Calculated properties

- amorphous HfO<sub>2</sub> surface with OH at an areal density of 6.7 nm⁻², surface O atom (bonded to H and Hf, and to Al of the adsorbate; accepting an H bond from O; 2.0 Å below the adsorbate-free surface's top heavy atom) beside the adsorbed product of the step O-H* + AlMe2(OiPr) → O-AlMe(OiPr)* + CH4, surface coverage 0.84 nm⁻²: PBEsol ΔSCF on r2SCAN+rVV10 geometries (remark: its lab check passed, but had no case like this; one small patch, and a learned potential made the glass; the product may have lower forms) core-level O 1s binding energy (from the vacuum level of the adsorbate-free surface, calibrated to one measured line) 536.64 eV, core-level O 1s binding-energy shift (relative to the substrate's own line) 2.12 eV
- fluorine-passivated Si(100)-2×1 surface with a single F on every dimer atom, N atom (bonded to 2 C and Zr; one of 2 alike) of intact adsorbed ZrCp(NMe2)3, surface coverage 0.85 nm⁻²: r2SCAN ΔSCF on r2SCAN+rVV10 geometries (remark: its lab check passed, but had no case like this; at best metastable, as a reacted form is lower) core-level N 1s binding energy (from the vacuum level of the adsorbate-free surface, calibrated to one measured line) 403.44 eV
- vitreous ZrO<sub>2</sub>, one triplet O2 molecule, one amorphous cell, at the diffusion path's bottleneck, nearest atom 1.53 Å from its center in the gas-free matrix, minimum penetrant–matrix distance O–Zr 2.12 Å: r2SCAN+rVV10 (remark: not checked against measurements; a learned potential made the glass; bonds of the glass change; the search can miss sites where the gas takes an electron or reacts; for the intact gas, which may also react with the glass; the gas reacts beyond the saddle; a lower path may be missing) barrier to permeation (highest point of the easiest path through the glass, relative to the free gas) 4.20 eV, zero-point correction to the barrier to permeation 0.07 eV
- oxygen vacancy (V_O) close to the interface between amorphous La<sub>2</sub>O<sub>3</sub> and amorphous SiO<sub>2</sub>, 1.2 Å into the amorphous SiO2 from interface 1, total charge 0, reaction: Si-Si + H2 → Si-H + H-Si: r2SCAN+rVV10 (remark: one path at one site in one model; may include a change elsewhere in the stack; not checked against measurements) forward barrier 2.18 eV, reverse barrier 2.55 eV, reaction energy (final less initial state) -0.37 eV
- the reaction Al(CH3CH(CH2)CH3)(iPr-amd)* → Al(iPr-amd)* + CH3CH(CH2)CH3* on Al/Cu-terminated θ-CuAl2(101), iPr-amd: N,N'-diisopropylacetamidinate: optB88-vdW//rev-vdW-DF2 (remark: this method puts whole depositions too far uphill) reaction energy (each species adsorbed separately) 0.42 eV
- W at the coincidence interface between Rh(111) and bilayer graphene, solute replacing Rh at its most compressed site, area per solute 0.81 nm², 13:16 surface unit-cell matching, misorientation 13.9°, graphene ε = -1.6% / -1.6%: r2SCAN+rVV10 (remark: not checked against measurements; an idealized interface, with no sites tried inside the graphene) segregation energy from a substitutional site in bulk Rh (negative if bound) -0.40 eV
- clean (10-10)-oriented AlN surface, surface Al atom (bonded to 3 N, and to O of the adsorbate; level with the adsorbate-free surface's top heavy atom) beside intact adsorbed N2O, surface coverage 1.08 nm⁻²: r2SCAN on r2SCAN+rVV10 geometries Bader charge of Al (ground state) 2.42 e, Bader charge of Al (with the core hole, counting its charge) 2.72 e
- dissociation of adsorbed SiH<sub>3</sub>Cl into adsorbed SiH<sub>3</sub> and Cl on the F-covered, Si-terminated NbSi<sub>2</sub>(10-12) surface (16.3 F nm⁻²), periodic surface cell of 1.53 square nanometres: harmonic transition-state theory on rev-vdW-DF2 (remark: this method missed its lab check on clean surfaces' barriers; the layer has a lower arrangement that the search missed; the barrier may be too high, as the path starts above the reactants' lowest state; the saddle has no imaginary mode on a rigid slab; the surface itself rearranges; the layer rearranges into a higher form than its reference, and a lower one may exist; may include a further rebuilding of the surface) log10 of the reaction probability per collision from the gas (300 °C, if the layer doesn't block it) -32.9
- Mo(110), with half a layer of O in threefold hollows (2×1), C atom (in C4H10N; bonded to 3 H and C; C-C 1.52 Å) of reacted Hf(NEt2)4 (split into C12H30HfN3 (on O) and C4H10N (on Mo)), coverage 0.55 per nm²: RPBE ΔSCF on r2SCAN+rVV10 geometries (remark: its lab check passed, but had no case like this; other products may be lower) core-level C 1s binding energy (from the Fermi level, calibrated to one measured line) 284.64 eV
- MgZnSe2 (P-4m2), Gd on Mg's site, an ordered alloy, with the pure elements as reservoirs: rev-vdW-DF2 with HSE06 band edges (remark: the guest's 4f shell is frozen; not checked against measurements) formation energy with Fermi level in mid gap -0.50 eV, most stable charge with Fermi level in mid gap 1 e
- uncoated wurtzite-phase ZnO (10-10), ordered monolayer of the thiol C6HF5S (R-SH → RS* + H*, R = pentafluorophenyl, H* on a surface anion), molecular coverage 2.98 nm⁻², 1 per periodic cell: BEEF-vdW on rev-vdW-DF2 geometries (remark: this kind of calculation missed its lab check; such changes were mostly too negative) change in work function on coating (the step in the vacuum level, with no band bending) 0.38 eV
- GaAs, V<sub>As</sub>–Si<sub>As</sub>, charge -1, spin 1/2, about C1 symmetry, nucleus: Ga with 3 As at 2.48 to 2.49 Å, with the most spin: DD-PBE0 on HSE06 geometries (remark: this charge is never the stable one) net spin on the atom (in its Voronoi cell) 0.369 electrons
- interstitial O atom in the vicinity of the a-SiO<sub>2</sub>/a-InGaZnO<sub>4</sub> interface, 1.8 Å into the amorphous InGaZnO4 from interface 1, bonded to 1 In + 1 Si + 1 Zn at charge +2, bonded to 1 In + 1 Si + 1 Zn at charge -2, Fermi level at the VBM of amorphous InGaZnO4, against O2 molecules: HISS (remark: one site in one model; includes a wider rearrangement of the stack; the defect moves or rebonds away from this site; not converged with the cell's size; its depth differs with its charge; not checked against measurements) formation energy (charge -2) 5.47 eV
- cyclo[C(CH)CHCHCHCH] adsorbed on Ir(100): RPBE//rev-vdW-DF2 (remark: the same calculation in rev-vdW-DF2 missed its lab check) formation energy (against CH4(g) and H2(g)) 6.55 eV
- Mo2C (Pbcn), ζ-Fe2N-type structure, axes a < c < b, in tension along [010], other stresses relaxed: RPBE (remark: not checked against measurements; the functionals may not fail in the same way; in r2SCAN an instability sets in before the peak) engineering tensile strain at the peak stress 17.5 %
- gaseous CClBr, name: bromochloromethylene: G0W0@ωB97X-D3(BJ)//ωB97X-D3(BJ) binding energy of occupied level 1 (counted from the highest, with levels of like energy grouped) 9.9 eV, binding energy of occupied level 2 (counted from the highest, with levels of like energy grouped) 11.4 eV, binding energy of occupied level 3 (counted from the highest, with levels of like energy grouped) 11.8 eV, binding energy of occupied level 4 (counted from the highest, with levels of like energy grouped) 14.1 eV, binding energy of occupied level 5 (counted from the highest, with levels of like energy grouped) 15.3 eV, binding energy of occupied level 6 (counted from the highest, with levels of like energy grouped) 19.6 eV
- a-InGaZnO (In:Ga:Zn = 1:3:2), O atom (bonded to 1 In, 1 Ga and 1 Zn; 3.61 Å from the defect) at an O vacancy (charge +2; the missing O was bonded to 3 Ga and 1 Zn; nearest metals Ga at 2.1 Å, Ga at 2.3 Å, Ga at 2.3 Å, Zn at 2.4 Å and Ga at 3.0 Å): HSE06 on r2SCAN geometries (remark: such values missed their lab check; a learned potential made the glass) quadrupole coupling C_Q of ¹⁷O 2.78 MHz
- scandium-doped HfO<sub>2</sub> in the polar Pca2_1 phase, Sc on 12.5% of cation sites with compensating V_O on 3.12% of O sites, (001) epitaxial film, 0% biaxial strain, alloy modeled by one Hf<sub>28</sub>Sc<sub>4</sub>O<sub>62</sub> SQS: r2SCAN+rVV10 volume per cation site 33.08 Å³, mean polar displacement of the anions from their fluorite sites 0.242 Å, mean in-plane stress (positive if tensile) 0.0 GPa
- AlCl2–F bond-breaking step AlCl2F* → AlCl2* + F* on Al-terminated D023-ZrAl3(110): optB88-vdW//rev-vdW-DF2 (remark: this method puts whole depositions too far uphill) reaction energy (each species adsorbed separately) 0.29 eV
- 4H-SiC, V<sub>Si</sub>–S<sub>C</sub>, 4H polytype, charge -1, spin 1/2, on the hexagonal site of C and the quasi-cubic site of Si, about C1 symmetry, nucleus: C with 4 Si at 1.87 to 1.91 Å, 2.91 Å from the atom with the most spin: HSE06 principal ¹³C hyperfine value (smallest in size) 13.1 MHz, principal ¹³C hyperfine value (middle in size) 13.2 MHz, principal ¹³C hyperfine value (largest in size) 27.8 MHz, core-polarization part of the isotropic ¹³C hyperfine coupling -4.93 MHz
- amorphous InGaZnO<sub>4</sub> surface with OH at an areal density of 6.9 nm⁻², surface O atom (bonded to Ga, and to Ti of the adsorbate; 0.5 Å below the adsorbate-free surface's top heavy atom) beside the adsorbed product of the step O-Ti(OiPr)3* + H2O → O-Ti(OH)(OiPr)2* + iPrOH (earlier: Ti(OiPr)4 binds at O-H and loses OiPr as iPrOH), surface coverage 0.86 nm⁻²: r2SCAN+rVV10 (remark: one small patch, and a learned potential made the glass; the surface is metastable, as it has a lower form; the product may have lower forms) bond length O-Ga 1.85 Å, bond length O-Ti (to the adsorbate) 1.78 Å
- alpha-GeSe (Pnma), Cd on Ge's site: r2SCAN+rVV10 distance from the Cd atom to its nearest neighbour, Se (charge 0) 2.69 Å, displacement of the Cd atom from the lattice site (charge 0) 0.47 Å, distance from the Cd atom to its nearest neighbour, Se (charge -1) 2.78 Å, displacement of the Cd atom from the lattice site (charge -1) 0.47 Å, distance from the Cd atom to its nearest neighbour, Ge (charge -2) 2.77 Å, displacement of the Cd atom from the lattice site (charge -2) 0.52 Å
- excess boron atom in a-Al<sub>60</sub>Ti<sub>40</sub>, in one cell, at the most stable site, with nearby atoms Al 2.19, Al 2.22, Al 2.25, Al 2.32, Ti 2.35, Ti 2.41, Ti 2.44, Ti 2.64 Å away: r2SCAN (remark: a learned potential made the glass) vibrational frequency of B in the fixed host (lowest of three modes) 389 cm⁻¹, vibrational frequency of B in the fixed host (middle of three modes) 426 cm⁻¹, vibrational frequency of B in the fixed host (highest of three modes) 561 cm⁻¹
- (Sr, Ta) co-doped monoclinic HfO<sub>2</sub> (P21/c) with 6.25% Sr and 12.5% Ta on the cation sites, 0 GPa, Hf<sub>26</sub>Ta<sub>4</sub>Sr<sub>2</sub>O<sub>64</sub> quasirandom supercell, single configuration: r2SCAN+rVV10 density 9.861 g/cm³, effective polar phonon frequency 332 cm-1
- W (Pm-3n), S migration by the interstitial mechanism, under 1 bar of S2, as if the solution stayed dilute and no compound formed: r2SCAN + harmonic transition-state theory (remark: not checked against measurements) log10 of the permeability in atoms/(m s) (100 °C) -40.8, log10 of the permeability in atoms/(m s) (400 °C) -14.9, log10 of the permeability in atoms/(m s) (800 °C) -2.8
- a-InGaZnO (In:Ga:Zn = 1:3:6), O atom (neighbours Zn at 1.85 Å (which has 3 O), Zn at 1.98 Å (5 O), In at 2.17 Å (4 O); 2.78 Å from the defect) at an O vacancy holding one H (charge 0; as H on metal; the missing O was bonded to 1 In, 1 Ga and 2 Zn; nearest metals Ga at 1.9 Å, Zn at 2.0 Å, Zn at 2.3 Å, In at 2.8 Å and Ga at 3.6 Å): r2SCAN (remark: not checked against measurements; a learned potential made the glass; it may ionize in a larger cell; this form is never the stable one in HSE06) isotropic ¹⁷O hyperfine coupling -71.3 MHz, principal ¹⁷O hyperfine value (smallest in size) -61.0 MHz, principal ¹⁷O hyperfine value (middle in size) -61.3 MHz, principal ¹⁷O hyperfine value (largest in size) -91.5 MHz
- Si vacancy defect near the (001) Si/Al<sub>2</sub>O<sub>3</sub> interface, 4.6 Å into the Si from interface 2, the lower (001) face of Si against Al2O3, at a site bonded to 4 Si: HSE06 (remark: one site in one model; shallow levels aren't counted; a nearby site is lower; a lower state of another sort isn't counted) stable charge with the Fermi level at the VBM of Si 0.00 e, stable charge with the Fermi level at the CBM of Si -2 e
- amorphous InGaO_x (In/Ga = 3/1), O atom (bonded to 3 In and 1 Ga; 3.32 Å from the defect) at interstitial H (charge +1; as a hydroxyl; nearest metals In at 2.7 Å, In at 2.7 Å, In at 2.8 Å, Ga at 3.1 Å and In at 3.5 Å): r2SCAN (remark: such values missed their lab check; a learned potential made the glass) quadrupole coupling C_Q of ¹⁷O 2.80 MHz, field-gradient asymmetry η 0.52
- reaction OH* → H* + O* on Ni/Si-terminated NiSi(111) precovered with 13.0 O per nm², periodic surface cell of 1.16 square nanometres: rev-vdW-DF2 (remark: this method missed its lab check on clean surfaces' barriers; the layer has a lower arrangement that the search missed; the surface itself rearranges; the layer rearranges into a lower form than its reference; may include a further rebuilding of the surface) energy of the transition state less that on the clean surface, both relative to the gas -0.18 eV
- A-type La<sub>2</sub>O<sub>3</sub>, Y<sub>La</sub>–F<sub>O</sub>, charge +1, on the O site with 6 La at 2.73 Å, atom: O with 1 Y at 2.20 Å and 3 La at 2.37 to 2.45 Å, 2.2 Å from the defect: r2SCAN Bader charge of O (ground state) -1.38 e, change in the Bader charge of O (from the perfect crystal) -0.02 e
- amorphous In-Ga-Zn oxide (In:Ga:Zn = 2:1:1), O atom (bonded to 2 In and 2 Ga; 2.38 Å from the defect) at an O vacancy holding one H (charge -1; as H on metal; the missing O was bonded to 1 In, 1 Ga and 1 Zn; nearest metals Zn at 1.5 Å, Ga at 1.8 Å, In at 2.0 Å, Ga at 2.7 Å and Zn at 3.5 Å): LAK on r2SCAN geometries (remark: such values missed their lab check; a learned potential made the glass; the structure isn't a minimum in HSE06; it may ionize in a larger cell; metals trap two of the electrons, and in HSE06 such forms are almost never as stable as charge +1) quadrupole coupling C_Q of ¹⁷O 1.30 MHz
- bilayer of GaSe-type GaInS2 (S-Ga-In-S from the bottom) in AbbA BaaB stacking, registry given bottom first, anions in caps: rev-vdW-DF2 (remark: not checked against measurements) interlayer spacing between the facing atomic planes 3.066 Å, electrostatic potential step (vacuum above minus below) -643.0 mV, interlayer shear mode of rigid layers 14.4 cm-1, interlayer breathing mode of rigid layers 29.0 cm-1